Calculated properties

Compound  Symmetry  Method  Magnetic moment [μB/atom]
orthorhombic Mg2Pt5  Ibam, orthorhombic  r2SCAN meta-GGA  0.00
cubic ZnS  Pa-3, cubic  r2SCAN+rVV10  0.00
hexagonal Li3Sc2Sn3  P6_3/mcm, hexagonal  r2SCAN meta-GGA  0.00
PbMn13SeS13  P1  HSE06 hybrid DFT  0.00